Q: What does r2SCAN+rVV10 give for wurtzite ZnO containing 33.3 at.% calcium relative to total cations (cell relaxed to zero stress, single Zn<sub>32</sub>Ca<sub>16</sub>O<sub>48</sub> SQS, all units switched together via the layered hexagonal phase)?
A: The mean travel of the anions relative to the cations is 1.027 Å and the effective charge of an anion over its travel is -2.05 e.

Task: estimate the rev-vdW-DF2//r2SCAN+rVV10 result for the reaction SiH2CH3* + H* → SiH2* + CH4(g) (elimination from an adsorbed fragment; the group's CH3 leaves with the other site's H) at two neighbouring atoms of a step's edge (Si-SiH2CH3 and Si-H) on otherwise H-covered Si(001)-2×1 with unrebonded SB steps (4.73 nm² cell) (remark: not checked against measurements; the path's product lies well above the lowest).
Answer: reverse barrier (from the adsorbed products) 0.75 eV

Task: estimate the RPBE at r2SCAN's lattice result for H<sub>i</sub>–H<sub>i</sub> in MgO (space group No. 225) (charge 0, C3v symmetry, local vibrational mode: the highest of 4, mainly a stretch of H-H) (remark: the structure may be metastable in r2SCAN; the structure changed as it relaxed; rough, as the stretch pulls hard on its neighbours).
Answer: harmonic wavenumber (78-site cell, one k-point) 3549 cm-1

Task: estimate the scalar-relativistic CCSD(T) result for an isolated pair of neutral Ni atoms (lowest electronic state found, relative to the separate atoms) (remark: not checked against measurements).
Answer: interaction energy (0.6 Å apart) 624.6 eV, interaction energy (0.7 Å apart) 354.1 eV, interaction energy (0.8 Å apart) 212.6 eV, interaction energy (0.9 Å apart) 127.2 eV, interaction energy (1 Å apart) 75.72 eV and interaction energy (1.1 Å apart) 44.89 eV